tetragonal SrMnRhAs2 [I-4m2, tetragonal] / r²SCAN / formation energy: -0.85 eV atom⁻¹
Mg2Rh3Ge [P-3m1] / r²SCAN / formation energy: -0.66 eV atom⁻¹
Y2ScIn [P4/mmm] / r²SCAN / formation energy: -0.33 eV atom⁻¹
triclinic MnVO(PO4) [P-1, triclinic] / r2SCAN+U / formation energy: -2.44 eV atom⁻¹
rhombohedral CsK(BF4)2 [R-3m, rhombohedral] / r²SCAN / formation energy: -3.26 eV atom⁻¹
orthorhombic RhPt6Ga [Fmmm, orthorhombic] / r²SCAN / formation energy: -0.21 eV atom⁻¹
Ni4CuZn5 [P4/mmm] / r²SCAN / formation energy: -0.22 eV atom⁻¹
monoclinic MnPtSbO6 [Pc, monoclinic] / r2SCAN+U / formation energy: -1.45 eV atom⁻¹
triclinic Au5Zn5Al [P-1, triclinic] / r²SCAN / formation energy: -0.19 eV atom⁻¹
tetragonal Cr3NiPt12 [P4/mmm, tetragonal] / r²SCAN / formation energy: -0.28 eV atom⁻¹
trigonal SrInSnH [P3m1, trigonal] / r2SCAN+rVV10 / formation energy: -0.51 eV atom⁻¹
tetragonal PuNiAsN [P4/nmm, tetragonal] / r²SCAN / formation energy: -1.02 eV atom⁻¹